First-principles data

## ordered CdTe0.2S0.8 (I-4m2)
derived from AMSET without the carriers' screening of phonons (r²SCAN's bands fitted to HSE06's, with spin-orbit coupling), and from the phonons' Boltzmann equation (r²SCAN) results
dimensionless figure of merit at 600 K, optimised over electron concentration, with the phonon thermal conductivity scaled from 300 K: 0.105

## InGeSe3 (R-3), temperature: 300
derived from AMSET without the carriers' screening of phonons (r²SCAN's bands fitted to HSE06's, with spin-orbit coupling), and from the phonons' Boltzmann equation (r²SCAN+rVV10) results
dimensionless figure of merit at 600 K, optimised over electron concentration, with the phonon thermal conductivity scaled from 300 K: 0.154

## PbLu2Te4 (P2/m)
derived from AMSET without the carriers' screening of phonons (r²SCAN's bands fitted to HSE06's, with spin-orbit coupling), and from the phonons' Boltzmann equation (r²SCAN+rVV10) results
dimensionless figure of merit at 600 K, optimised over electron concentration, with the phonon thermal conductivity scaled from 300 K: 0.813

## BiScSe3 (P2_1/m)
derived from AMSET without the carriers' screening of phonons (r²SCAN's bands fitted to HSE06's, with spin-orbit coupling), and from the phonons' Boltzmann equation (r²SCAN+rVV10) results
dimensionless figure of merit at 600 K, optimised over electron concentration, with the phonon thermal conductivity scaled from 300 K: 0.196

## AgGa2AsSe2 (I-4m2)
derived from AMSET without the carriers' screening of phonons (r²SCAN's bands fitted to HSE06's, with spin-orbit coupling), and from the phonons' Boltzmann equation (r²SCAN+rVV10) results
dimensionless figure of merit at 600 K, optimised over electron concentration, with the phonon thermal conductivity scaled from 300 K: 0.426

## Cu2CdGeSeS3 (Cm)
derived from AMSET without the carriers' screening of phonons (r²SCAN's bands fitted to HSE06's, with spin-orbit coupling), and from the phonons' Boltzmann equation (r²SCAN) results
dimensionless figure of merit at 600 K, optimised over electron concentration, with the phonon thermal conductivity scaled from 300 K: 0.186

## YScSe3 (Pnma), temperature: 300
derived from AMSET without the carriers' screening of phonons (r²SCAN's bands fitted to HSE06's, with spin-orbit coupling), and from the phonons' Boltzmann equation (r²SCAN+rVV10) results
dimensionless figure of merit at 600 K, optimised over electron concentration, with the phonon thermal conductivity scaled from 300 K: 0.252

## sodium gallate (Pna2_1)
derived from AMSET without the carriers' screening of phonons (r²SCAN's bands fitted to HSE06's, with spin-orbit coupling), and from the phonons' Boltzmann equation (r²SCAN) results
dimensionless figure of merit at 600 K, optimised over electron concentration, with the phonon thermal conductivity scaled from 300 K: 0.0215

## ScAlCO (R-3m), temperature: 300
derived from AMSET without the carriers' screening of phonons (r²SCAN's bands fitted to HSE06's, with spin-orbit coupling), and from the phonons' Boltzmann equation (r²SCAN) results
dimensionless figure of merit at 600 K, optimised over electron concentration, with the phonon thermal conductivity scaled from 300 K: 0.1218

## MgHgCd2S4 (I-42m)
derived from AMSET without the carriers' screening of phonons (r²SCAN's bands fitted to HSE06's, with spin-orbit coupling), and from the phonons' Boltzmann equation (r²SCAN+rVV10) results
dimensionless figure of merit at 600 K, optimised over electron concentration, with the phonon thermal conductivity scaled from 300 K: 0.169

## Ca3SnSe4 (R-3m), temperature: 300
derived from AMSET without the carriers' screening of phonons (r²SCAN's bands fitted to HSE06's, with spin-orbit coupling), and from the phonons' Boltzmann equation (r²SCAN) results
dimensionless figure of merit at 600 K, optimised over electron concentration, with the phonon thermal conductivity scaled from 300 K: 0.122

## orthorhombic GeS (Pnma)
derived from AMSET without the carriers' screening of phonons (r²SCAN's bands fitted to HSE06's, with spin-orbit coupling), and from the phonons' Boltzmann equation (r²SCAN+rVV10) results
dimensionless figure of merit at 600 K, optimised over electron concentration, with the phonon thermal conductivity scaled from 300 K: 0.5

## wurtz-stannite Cu2CdSiSe4
derived from AMSET without the carriers' screening of phonons (r²SCAN's bands fitted to HSE06's, with spin-orbit coupling), and from the phonons' Boltzmann equation (r²SCAN+rVV10) results
dimensionless figure of merit at 600 K, optimised over electron concentration, with the phonon thermal conductivity scaled from 300 K: 0.24

## silver metagermanate (P2_12_12_1)
derived from AMSET without the carriers' screening of phonons (r²SCAN's bands fitted to HSE06's, with spin-orbit coupling), and from the phonons' Boltzmann equation (r²SCAN) results
dimensionless figure of merit at 600 K, optimised over electron concentration, with the phonon thermal conductivity scaled from 300 K: 0.196

## zincblende zinc sulfide, temperature: 600, bands: hse06, carriers: electrons, doping: 19
derived from AMSET without the carriers' screening of phonons (r²SCAN's bands fitted to HSE06's, with spin-orbit coupling), and from the phonons' Boltzmann equation (r²SCAN+rVV10) results
dimensionless figure of merit at 600 K, optimised over electron concentration, with the phonon thermal conductivity scaled from 300 K: 0.0137

## MgCdSeS (P3m1)
derived from AMSET without the carriers' screening of phonons (r²SCAN's bands fitted to HSE06's, with spin-orbit coupling), and from the phonons' Boltzmann equation (r²SCAN) results
dimensionless figure of merit at 600 K, optimised over electron concentration, with the phonon thermal conductivity scaled from 300 K: 0.0438

## Mg2TeSe (R3m)
derived from AMSET without the carriers' screening of phonons (r²SCAN's bands fitted to HSE06's, with spin-orbit coupling), and from the phonons' Boltzmann equation (r²SCAN+rVV10) results
dimensionless figure of merit at 600 K, optimised over electron concentration, with the phonon thermal conductivity scaled from 300 K: 0.0366

## PbCu2O2 (C2/c)
derived from AMSET without the carriers' screening of phonons (r²SCAN's bands fitted to HSE06's, with spin-orbit coupling), and from the phonons' Boltzmann equation (r²SCAN+U) results
dimensionless figure of merit at 600 K, optimised over electron concentration, with the phonon thermal conductivity scaled from 300 K: 0.167

## YCuTe2 (P2/m)
derived from AMSET without the carriers' screening of phonons (r²SCAN's bands fitted to HSE06's, with spin-orbit coupling), and from the phonons' Boltzmann equation (r²SCAN+rVV10) results
dimensionless figure of merit at 600 K, optimised over electron concentration, with the phonon thermal conductivity scaled from 300 K: 0.277

## Mg2SeS (P-4m2)
derived from AMSET without the carriers' screening of phonons (r²SCAN's bands fitted to HSE06's, with spin-orbit coupling), and from the phonons' Boltzmann equation (r²SCAN+rVV10) results
dimensionless figure of merit at 600 K, optimised over electron concentration, with the phonon thermal conductivity scaled from 300 K: 0.0189

## LaRhSe3 (Pnma)
derived from AMSET without the carriers' screening of phonons (r²SCAN's bands fitted to HSE06's, with spin-orbit coupling), and from the phonons' Boltzmann equation (r²SCAN+rVV10) results
dimensionless figure of merit at 600 K, optimised over electron concentration, with the phonon thermal conductivity scaled from 300 K: 0.689

## ordered CdTe0.75S0.25 (Pmm2)
derived from AMSET without the carriers' screening of phonons (r²SCAN's bands fitted to HSE06's, with spin-orbit coupling), and from the phonons' Boltzmann equation (r²SCAN+rVV10) results
dimensionless figure of merit at 600 K, optimised over electron concentration, with the phonon thermal conductivity scaled from 300 K: 0.158

## SrLa2Te4 (I-42d)
derived from AMSET without the carriers' screening of phonons (r²SCAN's bands fitted to HSE06's, with spin-orbit coupling), and from the phonons' Boltzmann equation (r²SCAN+rVV10) results
dimensionless figure of merit at 600 K, optimised over electron concentration, with the phonon thermal conductivity scaled from 300 K: 0.482

## CsIn5S8 (C2/m)
derived from AMSET without the carriers' screening of phonons (r²SCAN's bands fitted to HSE06's, with spin-orbit coupling), and from the phonons' Boltzmann equation (r²SCAN+rVV10) results
dimensionless figure of merit at 600 K, optimised over electron concentration, with the phonon thermal conductivity scaled from 300 K: 0.239